Calculated properties

Compound & Space group & System & Functional & Remark & Result \\
\hline
CuAuGaBO4 & I-4 & - & MS1 & - & density of states within about 0.2 eV of the Fermi level 0.637 states/eV per atom \\
TiCo3Zn2 & P4/mmm & - & PBEsol & - & bulk modulus 192 GPa \\
NbWO$_4$ & No. 10 & - & HSE06 & doubtful: it includes the strain energy of another functional's geometry & formation energy -1.78 eV/atom \\
Ga$_3$AlBSb$_5$ & No. 160 & - & PBEsol & - & formation energy 0.08 eV/atom \\
wolframite-type ScTaO4 & P2/c & - & MS-PBEl & - & volume 12.0 Å³/atom \\
Sc$_4$HfTiIr$_6$ & No. 12 & -0.5% biaxial strain in the (100) plane & HSEsol & - & volume 15.9 Å³/atom \\
Y$_2$Se$_3$ & No. 164 & - & HSE06 & - & volume 26.8 Å³/atom \\
NaBaYWO6 & F-43m & - & MS1 & - & volume 14.5 Å³/atom \\
HfSn$_4$S$_6$Se$_4$ & No. 156 & - & rVV10 & - & volume 24.7 Å³/atom \\
Al$_2$SSe$_2$ & No. 9 & on the lattice of Ga2SSe2 & r²SCAN & without LO-TO splitting & highest zone-center phonon 491 cm-1 \\
NbVAu$_2$ & No. 123 & -0.75% biaxial strain in the (110) plane & PBEsol & - & volume 15.8 Å³/atom \\
TaNbPt$_2$ & No. 12 & +1.6% biaxial strain in the (001) plane & r²SCAN & - & longest distance from Pt to its first shell of neighbours 2.940 Å; strain normal to the (001) plane -1.161 % \\
Zn$_3$CdAs$_8$ & No. 164 & - & HSE06 & - & calculated band gap 0.00 eV \\
LaIn$_2$NC$_2$ & No. 164 & - & LDA & - & density of states within about 0.2 eV of the Fermi level 0.799 states/eV per atom \\
VAu$_3$ & No. 123 & - & LDA & not the ground state; doubtful & density of states within about 0.2 eV of the Fermi level 0.818 states/eV per atom; mean Fermi velocity 4.153 10⁵ m/s \\
Mg2HgZn2Te5 & R3m & - & PBEsol & - & elastic constant C13 27.74 GPa; elastic constant C33 74.68 GPa; elastic constant C44 12.26 GPa; Poisson's ratio (Hill average) 0.337; longitudinal speed of sound in a polycrystal 3.391 km/s; transverse speed of sound in a polycrystal 1.680 km/s \\